| formula | space group | system | functional | theoretical band gap E_g [eV] |
|---|---|---|---|---|
| Al2SnGeO7 | #8 | - | LDA | 2.7 |
| LaH2Br | R-3m | +0.75% shear strain between [11-20] and [0001] | vdW-DF | 2.5 |